According to r2SCAN meta-GGA, MgZnAg$_{4}$Si$_{2}$S$_{8}$ in Amm2 has an electron band mass of 0.24 m_0.
According to DFT (PBEsol), Cu$_{9}$GaAl$_{2}$ in P4/mmm has a density of electronic states g(E) within roughly 0.4 eV on either side of the Fermi level of 0.291 states/eV per atom.
At the r2SCAN meta-GGA level, Nb substituting for V in a sheet of VSe5 (1 in 6) (remark: doubtful) shows a density of electronic states g(E) within roughly 0.4 eV on either side of the Fermi level of 0.214 states/eV per atom.
At the HISS level, the (010) face of Na$_{5}$Cl$_{4}$Br in C2/m (film 4.0 angstroms in thickness) shows a conduction band minimum below the vacuum level of 1.7 eV.
At the DFT-LDA level, Sn on the B site (5-fold site) in MgB$_{4}$ in Pnma (on 1 of 32 sublattice sites) shows a theoretical occupied-unoccupied gap of 0.000 eV.
At the HSE12s level, Mo$_{3}$Ga$_{2}$B$_{2}$ in Immm (remark: doubtful: it includes the strain energy of another functional's geometry) shows an energy relative to the composition-weighted average of Mo$_{3}$B$_{4}$ and Mo$_{3}$Ga$_{4}$ in their Immm forms of 335.3 meV/atom.
At the optB88-vdW level, a neutral C self-interstitial in Ti$_{6}$CO$_{2}$ in Pnnm (36-atom simulation cell, with respect to the elemental phases) (remark: doubtful: it includes the strain energy of another functional's geometry) shows a ΔE$_{f}$ of -1.6 eV.
According to HSE06 hybrid DFT, a (101)-oriented film of Ti$_{3}$Mo$_{2}$Zn (slab thickness ca. 9 Å, Miller indices {310} referred to the underlying cubic lattice) has a density of electronic states g(E) within roughly 0.2 eV on either side of the Fermi level of 0.725 states/eV per atom.